Computed values

## a-SiO2 with an areal fluorine density of 4.1×10¹⁴ cm⁻², etch step (*O)2SiF2 + Cl(g) → (*O)SiClF2 + *O• (Cl• breaking the Si-O back bond, from the Si side; once the site has reacted with 1 HF), at a site where one Si atom starts bonded to F at 1.56, F at 1.57, O at 1.60, O at 1.60 Å, 1.45 nm² cell
RPBE//r2SCAN+rVV10 results
remark: r2SCAN+rVV10 missed its lab check on barriers; one patch of a glass that a learned potential made; one site of one small amorphous model; semilocal DFT tends to lower or remove radicals' barriers; the surface is metastable, as it has a lower form; without the halogen atom's spin-orbit coupling
transition-state energy vs. reactants at infinite separation: 1.29 eV

## non-crystalline RuO2 skin on Ru(0001) carrying 3.8 OH groups per nm² (native oxide of ruthenium, modelled), reaction Hf(NMe2)4 → C8H23HfN4* + H* (by C-H scission; Hf(NMe2)4 = tetrakis(dimethylamido)hafnium), 1.57 nm² cell
RPBE//r2SCAN+rVV10 results
remark: r2SCAN+rVV10 missed its lab check on barriers; its electronic state is in doubt; one patch of a glass that a learned potential made
E_TS − E(separated reactants): 1.25 eV